Computed values

monoclinic (P21/c) HfO2 with Sn on 6.25% of the cation sites (stress-free, one quasi-random Hf30Sn2O64 cell) was studied in r²SCAN, where its average low-frequency dielectric constant at constant strain equals 17.6, its smallest principal component of the clamped static dielectric tensor equals 14.5, its middle principal static relative permittivity at fixed strain equals 18.2 and its highest principal static k value at fixed strain equals 20.1.
A W interstitial defect in sapphire (Al₂O₃) (most stable configuration of each charge state) was studied in HSE (remark: the supercell may bias an open shell's anisotropy; not checked against measurements), where its hydrostatic strain-induced shift in formation energy for charge state q = +2 at ΔV/V = -1.5%, with EF at the valence band maximum equals 517 meV, its hydrostatic strain-induced shift in formation energy for charge state q = +2 at ΔV/V = +1.5%, with EF at the valence band maximum equals -506 meV, its formation energy at -2% (001) biaxial strain relative to the unstrained crystal, charge state +2, Fermi level at the valence band maximum equals 1105 meV, its formation energy at +2% (001) biaxial strain relative to the unstrained crystal, charge state +2, Fermi level at the valence band maximum equals -624 meV, its strain-induced shift in formation energy for the lowest-energy defect orientation, uniaxial stress along [100], -1% strain, q = +2, EF = E_VBM equals 190 meV and its strain-induced shift in formation energy for the lowest-energy defect orientation, uniaxial stress along [100], +1% strain, q = +2, EF = E_VBM equals -117 meV.
Within r²SCAN, Ga on Ir's site at the coherent twin boundary on (111) in Ir [Fm-3m] (remark: not checked against measurements) is found to have an E_seg at the site nearest the fault plane, negative for binding of -0.133 eV.
Within PBEsol on HSE06 geometries, Li on Zn's site next to interstitial H in InGaZnO4 [P2/m] (Ga and Zn ordered in rows, charge +1, spin 1/2, about C1 symmetry, nucleus: Ga with 5 O at 1.85 to 2.11 Å, 1.97 Å from the atom with the most spin) (remark: the isotropic part lacks core polarization) is found to have a gallium-69 contact hyperfine constant of -45.1 MHz and a b(⁶⁹Ga) (axial hf term, A∥ = a + 2b) of -0.65 MHz.